First-principles data

Q: What does DFT-LDA give for CsH₂N (P2₁/m) (remark: doubtful: it includes the strain energy of another functional's geometry)?
A: The formation energy is -0.7 eV/atom.
Measurements on CsH2N (P4/nmm) find a formation enthalpy of -28.2 kcal/mol (298 K).

Task: estimate the optB88-vdW result for Mn₁₆SiGe (C2/m) (remark: doubtful: it includes the strain energy of another functional's geometry).
Answer: formation energy 0.0 eV/atom

Q: What does PET-MAD-S 1.6 (machine-learned potential) give for Ga2Mg3Bi3 (Fmmm)?
A: The formation energy is 0.0 eV/atom.

Q: What does DFT (PBEsol) give for SrCaMgAsSb (Cmc2₁)?
A: The formation energy is -1.0 eV/atom.

Task: estimate the GAM result for TiTa₄W₅ (P4/mmm) (remark: doubtful: it includes the strain energy of another functional's geometry).
Answer: formation energy 0.0 eV/atom

Q: What does DFT (PBEsol) give for Au₂AgZn₄ (R3̄m)?
A: The formation energy is -0.2 eV/atom.

Q: What does r2SCAN meta-GGA give for orthorhombic-I ZrO₂?
A: The formation energy is -3.7 eV/atom.
Experimentally, ZrO2 (monoclinic, P21/c) has a formation enthalpy of -258.5 kcal/mol, or -3.737 eV/atom (298 K).

Q: What does PET-OMat-S (machine-learned potential) give for LuSc₃C₃ (Cc)?
A: The formation energy is -0.5 eV/atom.

Task: estimate the DFT-LDA result for Cd₅S₄Se (I4̄) (remark: doubtful: it includes the strain energy of another functional's geometry).
Answer: formation energy -0.6 eV/atom

Q: What does r2SCAN+D3(BJ) give for Ta₃VPt₄ (Fmm2)?
A: The formation energy is -0.7 eV/atom.

Q: What does DFT (PBEsol) give for Cu₂Al₂STe₃ (C2)?
A: The formation energy is -0.4 eV/atom.

Task: estimate the MACE-MPA-0 (machine-learned potential) result for Mg₃La₂Pd₂ (C2/m).
Answer: formation energy -0.6 eV/atom

Task: estimate the r2SCAN meta-GGA result for HfSn₃Te₄ (I4mm) (remark: doubtful: it includes the strain energy of another functional's geometry).
Answer: formation energy -0.2 eV/atom

Task: estimate the HSE06 hybrid DFT result for SrMnZrN₃ (P2₁/m) (remark: doubtful: it includes the strain energy of another functional's geometry).
Answer: formation energy -0.8 eV/atom

Q: What does HSE06 hybrid DFT give for Ti₂CO (I4₁/amd) (remark: doubtful: it includes the strain energy of another functional's geometry)?
A: The formation energy is -1.9 eV/atom.

Q: What does r2SCAN+D3(BJ) give for a 2D sheet of CoAsO₄ (C2/m) (layer number N = 1)?
A: The formation energy is -1.2 eV/atom.

Q: What does DFT (PBEsol) give for CaFePN (P4/nmm)?
A: The formation energy is -1.1 eV/atom.

Q: What does r2SCAN meta-GGA give for Pb₂TeO₅ (C2/m)?
A: The formation energy is -1.1 eV/atom.

Q: What does TM give for Sc₆Pd₄CuAg (I4/mmm) (remark: doubtful: it includes the strain energy of another functional's geometry)?
A: The formation energy is -0.6 eV/atom.

Task: estimate the AM05 result for CoNi3Mn4 (Im-3m) (remark: doubtful: it includes the strain energy of another functional's geometry).
Answer: formation energy 0.1 eV/atom

Task: estimate the r2SCAN+D3(BJ)-ATM result for HfTiCu (P4/nmm).
Answer: formation energy -0.1 eV/atom

Task: estimate the r2SCAN meta-GGA result for Mg₃Zr₂TaZn₃Sn₃ (P1̄).
Answer: formation energy -0.2 eV/atom

Task: estimate the DFT (PBEsol) result for GaAlNP (Pmn2₁).
Answer: formation energy -0.5 eV/atom

Task: estimate the OFR2 result for Ba₂Hf₃O₈ (C2/m).
Answer: formation energy -3.5 eV/atom

Task: estimate the r2SCAN meta-GGA result for Pt₂Pd₈Bi (C2/m).
Answer: formation energy -0.1 eV/atom

Task: estimate the SevenNet-l3i5 (machine-learned potential) result for BeZn4Te5 (I-4).
Answer: formation energy -0.5 eV/atom

Q: What does HSE06 hybrid DFT give for Ra₂AsI (R3̄m)?
A: The formation energy is -1.6 eV/atom.

Task: estimate the DFT (PBEsol) result for MgZn2SnSe4 (I-42m).
Answer: formation energy -0.6 eV/atom

Task: estimate the HSE06 hybrid DFT result for Sr₃Ga₂O₆ (I4/mmm).
Answer: formation energy -2.5 eV/atom

Q: What does mBEEF give for Pt₂Co₃Cu₃ (C222) (remark: doubtful: the cell isn't fully relaxed)?
A: The formation energy is -0.1 eV/atom.

Task: estimate the r2SCAN+D3(BJ) result for HfZrSe₃Te (C2/m).
Answer: formation energy -1.4 eV/atom

Q: What does DFT (PBEsol) give for Sr₂TiMnSe₆ (P3̄m1)?
A: The formation energy is -1.2 eV/atom.